r2SCAN with semicore states predicts that the 24 Zn atoms in non-crystalline In–Ga–Zn oxide with [In]:[Ga]:[Zn] = 1:3:2 (quenched, defect-free, sample ID 4) (remark: such values missed their lab check; a learned potential made the glass) has a mean absolute C_Q(⁶⁷Zn) (all sites) of 20.5 MHz, a magnitude of the ⁶⁷Zn quadrupole coupling constant C_Q averaged over the 20 atoms with 4 O nearest neighbors of 20.7 MHz and a magnitude of the ⁶⁷Zn quadrupole coupling constant C_Q averaged over the 4 atoms with 5 O nearest neighbors of 19.1 MHz. ωB97X-D3(BJ) predicts that gaseous SbS2 (name: antimony disulfide) has a Hirshfeld charge of the antimony atom of 0.43 e, a Hirshfeld charge on each S atom of -0.22 e, an unpaired spin population on antimony from Hirshfeld analysis of 0.28 and an integrated spin density on each S atom (Hirshfeld partitioning) of 0.36. rev-vdW-DF2 gives the reaction MoO2(acac)2(g) + Zn(C2H5)2(g) → Mo(s) + Zn(g) + CHCCCH(g) + 2 C2H4(g) + 6 CO(g) + 7 H2(g) (acac: acetylacetonate) (remark: this method missed its lab check, putting depositions too far uphill) a reaction energy (electronic) of 17.16 eV, a Gibbs free energy of reaction at 200 °C and 1 bar partial pressure of each gas of 5.09 eV, a Gibbs free energy of reaction at 300 °C and 1 bar partial pressure of each gas of 3.00 eV and a Gibbs free energy of reaction at 400 °C and 1 bar partial pressure of each gas of 0.90 eV. LAK on r2SCAN geometries gives an O atom (bonded to 1 In and 3 Zn; 2.67 Å from the defect) at an O vacancy holding two H (charge 0; as two H on metals; the missing O was bonded to 1 In, 1 Ga and 2 Zn; nearest metals Ga at 1.8 Å, Zn at 2.0 Å, In at 2.2 Å, Zn at 2.3 Å and In at 3.6 Å) in a-InGaZnO$_4$ model prepared by cooling at 270 K/ps (remark: such values missed their lab check; a learned potential made the glass) a C_Q(¹⁷O) of 1.32 MHz. r²SCAN gives copper at the coincidence-lattice interface of rhodium (111) with the (0001) face of β-phase Si$_3$N$_4$ (area per solute 1.56 nm², supercell with 25:3 surface cells, rotation angle 30°, in-plane strains in Si$_3$N$_4$ of 2% and 2%) (remark: not checked against measurements; an idealized interface, with no sites tried inside the Si3N4) a minimum segregation energy over all sites, relative to a substitutional site in bulk Rh (negative if bound) of -0.51 eV. a collision-limit estimate on CCSD(T)//PBE0-D3(BJ) gives the gas-phase reaction IrCp(cod) → IrCp + cod (cod: 1,5-cyclooctadiene) (remark: not checked against measurements) a log10 of the upper limit to the high-pressure-limit rate constant (s⁻¹) at 200 °C of -35.3, a log10 of the upper limit to the high-pressure-limit rate constant (s⁻¹) at 300 °C of -25.5 and a log10 of the upper limit to the high-pressure-limit rate constant (s⁻¹) at 400 °C of -18.7. ωB97M-V/C-PCM//B3LYP-D4 with no outer waters predicts that the aqueous-phase ligand exchange equilibrium [Ga(NH$_2$OH)(H$_2$O)$_5$]³⁺ + NH$_2$OH ⇄ [Ga(NH$_2$OH)$_2$(H$_2$O)$_4$]³⁺ + H$_2$O (ligand, in any protonation state: hydroxylamine) (remark: the same calculation in ωB97M-V/SMD missed its lab check) has a base-10 logarithm of the binding constant K at 25 °C of 7.4. B3LYP-D4/C-PCM gives the third transition state in the aqueous oxidation of the Ge-Si bond of Ge(OSiH3)2(SiH3)-SiH3 (a cluster model of SiGe under its native oxide) by peracetic acid (3 further explicit waters, etchant at 1 mol/L, multistep oxidation; at this point: Ge-O forms, Ge-Si breaks, O-O breaks and H transfer) a length of the Ge–Si bond to the leaving group of 2.555 Å, an imaginary frequency magnitude of 357 1/cm, a Ge-O distance (forming bond) of 2.652 Å and a forming bond–leaving group bond angle of 41 °. ωB97M-V/SMD//B3LYP-D4 gives the first activated complex in the rupture of the Si–N bond of SiH(OH)$_2$–NHSiH$_3$ (a cluster mimicking silicon nitride) by HF$_2$⁻ in aqueous medium (3 further explicit waters, etchant at 1 mol/L, associative path; at this point: Si-F forms) a WBI(Si–N_leaving) of 0.73, an IAO charge on the central Si atom of 1.61 e, an IAO partial charge of the leaving nitrogen atom of -1.18 e and a Wiberg bond index of the forming Si–F bond of 0.15. RPBE//r2SCAN+rVV10 predicts that the etch step (*O)SiF3 + PF5(g) → *OPF4 + SiF4(g) (PF5 breaking the last Si-O back bond; once the site has reacted with 1 HF) on α-quartz SiO$_2$(0001) surface with 9.7 geminal OH groups per nm² (1.44 nm² surface cell) (remark: not checked against measurements; includes a rearrangement after desorption; other bonds change too) has an energy required to desorb the volatile reaction product of -3.69 eV. optB88-vdW//rev-vdW-DF2 gives HI adsorbed on Ni-terminated δ-Ni2Si(100) (axes b < a < c) (remark: the same calculation in rev-vdW-DF2 missed its lab check) an adsorption energy, with more negative values meaning stronger binding of -0.77 eV. r2SCAN+rVV10 predicts that the reaction Cl* + H* → HCl(g) (recombinative desorption) at two top atoms that surface each other across a trough (Si-Cl and Ge-H) on otherwise H-covered Si(110) (1.25 nm² cell) (remark: not checked against measurements) has an energy change of reaction, final state = separated products of 2.84 eV, a reaction energy to the adsorbed products, before desorption of 2.62 eV and an energy cost of desorbing the gaseous product from the surface of 0.22 eV. r2SCAN+rVV10 predicts that the reaction Br* + H* → HBr(g) (recombinative desorption) at two bonded surface atoms (Ge-Br and Ge-H) on otherwise H-covered Ge(110) (1.36 nm² cell) (remark: this method missed its lab check on barriers) has an activation barrier of 2.02 eV, a ΔE‡_rev (adsorbed products) of 0.04 eV and a ΔE‡_overall, largest rise from any state to a subsequent one, desorption step included of 2.30 eV. r²SCAN predicts that nickel monoaluminide in Pm-3m (one-dimensional strain normal to (100), laterally clamped) (remark: run without spin, though a magnetic state lies lower at the highest stress) has a true tensile stress at 18% strain of 23.4 GPa. r²SCAN predicts that a regular Si-Si bond with added H and OH near the interface of nitrided SiO2 on Si(001) (in the silicon, 1.2 Å away from interface 1) (remark: one site in one model; shallow levels aren't counted; a lower structure may be missing) has a stable charge state throughout the Si band gap of 0.00 e. r2SCAN + a Boltzmann size-effect model gives Cu2 Hf1 In1 in Fm-3m ((110) surface orientation, in-plane transport direction orthogonal to [1-10], no grain boundaries, purely diffuse surface scattering) (remark: not checked against measurements; its bulk resistivity comes from a calculation that missed its lab check) a ρ$_{film}$ (5 nm, 295 K) of 20.6 μΩ·cm, a ρ$_{film}$ (10 nm, 295 K) of 17.0 μΩ·cm and a ρ$_{film}$ (20 nm, 295 K) of 14.9 μΩ·cm. r2SCAN + Landauer transport gives interstitial-site C at the 70° asymmetric boundary joining (10 -6 -4 1) and (8 -6 -2 -9) grain surfaces in Ru (hcp) (ML-potential energy ranking 19 of 94 (1 = lowest energy), solute loading 0.99 atoms per nm²) (remark: this method missed its lab check on pure metals' clean boundaries) a solute contribution to the specific grain boundary resistance of 0.078 fΩ m², a resistance–area product (RA) of 0.838 fΩ m², a ⟨R⟩ for electrons impinging from the (10 -6 -4 1) grain of 54.2 %, a ⟨R⟩ for electrons impinging from the (8 -6 -2 -9) grain of 59.7 % and an area-normalized Landauer conductance of 0.6794 ×10¹⁵ S/m². HSE06 on r2SCAN geometries predicts that the recoil ejection of Br from the surface of initially clean Si(100)-p(2×2) (asymmetric dimers) with 0.8 HBr/nm² added (primary knock-on atom Br in the topmost position, 1 Br–Si bond to the slab, directed along the normal toward vacuum, 1.18 nm² cell, 0 K) (remark: the same calculation in r2SCAN missed its lab check on differences between elements' cohesive energies) has a ΔE for removal of neutral Br to infinity (all atoms frozen) of 3.60 eV. scalar-relativistic CCSD(T) predicts that an isolated neutral Ni–Se atom pair (lowest-energy electronic solution found, vs. two non-interacting atoms) (remark: not checked against measurements) has a V(r = 1.3 Å) of 20.32 eV, a V(r = 1.4 Å) of 11.23 eV, a V(r = 1.5 Å) of 5.449 eV and a V(r = 1.6 Å) of 1.790 eV. r2SCAN+rVV10 gives EtNH2 adsorbed on fluorinated α-Al2O3(0001), with 15.3 bridging F per nm² (coverage 0.73 per nm², intact) a minimum non-bonding separation of adsorbate N from surface Al of 3.21 Å. r²SCAN gives a pair made of hydrogen in an interstitial position and carbon replacing nitrogen in sinoite (disilicon dinitride oxide) (charge 0, C1 symmetry, atom: the defect's H, with 1 C as neighbours) an Einstein wavenumber ν̃_E in the stiffest direction with the remaining atoms held fixed of 2872 1/cm, a ν̃_E (intermediate-stiffness axis, all other atoms fixed) of 1010 1/cm and a lowest vibrational wavenumber from the single-atom partial Hessian (all other atoms frozen) of 972 1/cm. scalar-relativistic r2SCAN predicts that an isolated pair of neutral Ca and Xe atoms (lowest electronic state found) has a highest occupied orbital eigenvalue ε$_H$ at 0.25 Å of -4.75 eV, a highest occupied orbital eigenvalue ε$_H$ at 0.3 Å of -4.57 eV, a highest occupied orbital eigenvalue ε$_H$ at 0.35 Å of -3.79 eV, a highest occupied orbital eigenvalue ε$_H$ at 0.4 Å of -4.59 eV, a highest occupied orbital eigenvalue ε$_H$ at 0.45 Å of -4.50 eV and a highest occupied orbital eigenvalue ε$_H$ at 0.5 Å of -5.00 eV. CCSD(T)//ωB97X-D3(BJ) gives gas-phase SH⁺ formation via e⁻ + VCl$_3$(SH) → VCl$_3$ + SH⁺ + 2e⁻ (remark: not checked against measurements; some of this molecule's thresholds have a large triples correction) a thermodynamic energy threshold E$_{thr}$ at 0 K of 12.82 eV. r2SCAN on a learned potential's geometries predicts that a single O atom inserted into amorphous Ru$_{37}$Ta$_{37}$N$_{26}$ (average over simulation cells) (remark: a learned potential made the glass; too high, as those sites weren't relaxed in DFT) has a median energy of its other sites above the most stable of 2.12 eV. DFT-LDA gives Hf$_{0.5}$Zr$_{0.5}$O$_2$:Y (Pca2₁, 6.25% cation-site substitution, 1.56% of O sites vacant for charge balance) ((001) thin film under -1% epitaxial strain, equal biaxial, one Hf$_{15}$Zr$_{15}$Y$_2$O$_{63}$ SQS supercell, single-domain, Cartesian 1 along the longest lattice vector of the polar cell, 3 along +P with fluorite as the zero of polarization) (remark: not checked against measurements) an effective piezoelectric coefficient d$_{33}$,f of a clamped film along the film normal of -3.26 pm/V. ωB97X-D3(BJ) gives the metathesis reaction IrF$_6$ + BCl$_3$ → IrClF$_5$ + BCl$_2$F in the gas phase a first reactant's reacting Ir–F bond length of 1.83 Å, a BO_Mayer(Ir–F) of the reacting bond in reactant 1 of 0.96, a Hirshfeld charge of Ir in the first reactant of 0.87 e, a reacting B-Cl bond distance in reactant 2 of 1.74 Å, a MBO(B–Cl) for the reacting bond in the second reactant of 1.33 and a q(B) (Hirshfeld, second reactant) of 0.16 e. HSE predicts that an O vacancy with 2 N in place of 2 O beside it near the interface of amorphous HfO2 on amorphous In2O3 (2.4 Å into the amorphous In2O3 from interface 1) (remark: one site in one model; the glass itself may hold the carrier; this method missed its lab check) has an ε(+3/+1) − E$_{VBM}$, a-In$_2$O$_3$ of 1.71 eV. r2SCAN-D4//ωB97X-D3(BJ) gives the gas-phase reaction e + CFI$_3$ → CI$_3$ + F⁺ + 2e a thermodynamic energy threshold E$_{thr}$ at 0 K of 21.64 eV. transition-state theory on rev-vdW-DF2//r2SCAN+rVV10 predicts that tetrakis(dimethylamido)molybdenum adsorbed on a full inhibitor layer of aniline (bound by aniline → C6H6N* + ½ H2; 2.0 per nm²) on clean (110) surface of tungsten (1.48 nm² slab cell, gas phase at 10 Pa) (remark: not checked against measurements; with estimated vibrations) has a log10 of the equilibrium site occupancy (fraction of sites) by the intact molecule at 250 °C, neglecting reactions of -7.6. PBEsol + Kubo-Greenwood gives random vacancies on the Si sublattice of ditantalum silicide in I4/mcm (Si-site fraction 19%, overall site fraction 6.2/100, no phonons, direction-averaged) (remark: not checked against measurements; may be somewhat high, as the method gives the perfect crystal a resistivity too; spin-orbit coupling, which is left out, would probably raise it) a residual resistivity ρ$_0$ of 100 μΩ·cm and a concentration-normalised residual resistivity of the defects of 16 μΩ cm per % of sites. RPBE on r2SCAN+rVV10 geometries predicts that one Mn atom on free-standing monolayer h-BN with a six-atom hole (one ring) whose 6 rim atoms each carry one H (remark: the same calculation in r2SCAN+rVV10 missed its lab check) has an E$_{sheet}$ + E$_{free}$ atom − E$_{sheet}$+atom at the most stable site of -0.09 eV, an E$_{TS}$ (through-sheet penetration, free atom = 0) of 1.39 eV, a most favourable site energy, adatom on the perfect sheet taken as zero of 0.01 eV and an E$_{TS}$ for penetration vs. adatom on the pristine sheet of 1.32 eV. HSE06 (partly with r2SCAN force constants) + T-matrix and Boltzmann transport gives carbon in an interstitial position in magnesium oxide in Fm-3m (defect conc. 1E20/cm³, zero charge, 2 unpaired e⁻) (remark: the same calculation in r2SCAN missed its lab check; leaves out scattering by the defect's spin or reorientation) an average rate of phonon scattering by defects at 2 THz of 6.7 ns⁻¹, an average rate of phonon scattering by defects at 3 THz of 48 ns⁻¹, an average rate of phonon scattering by defects at 4 THz of 170 ns⁻¹, an average rate of phonon scattering by defects at 6 THz of 190 ns⁻¹, an average rate of phonon scattering by defects at 8 THz of 220 ns⁻¹ and an average rate of phonon scattering by defects at 12 THz of 210 ns⁻¹.